According to r2SCAN+rVV10, an initially adsorbate-free β-Si3N4(0001) surface in a rearranged configuration, at an adsorbed HF loading of 6.0/nm² (1.50 nm^2 surface supercell) (remark: a rebuilt layer, which a real surface needn't reach; from a provisional projection) has a mean H-N ICOHP (added H bonded to 1 N) of -8.68 eV and a mean H-N bond order ICOBI (added H bonded to 1 N) of 0.84.